Calculated properties

Calculations on the Zr(OH)3-OZr(OH)3 cluster model of ZrO2 at the first transition state of zirconium–oxygen bond scission by HF2⁻ in water (6 further explicit waters, etchant at 1 mol/L, a path on which the metal first binds the new group; at this point: Zr-F forms) with ωB97M-V/SMD//B3LYP-D4 yield a Wiberg index of the scissile Zr–O bond to the leaving group of 0.46, an IAO net charge q(Zr) of the central atom of 1.74 e, an IAO partial charge of the leaving oxygen atom of -0.82 e and a Zr-F Wiberg bond order (forming bond) of 0.16.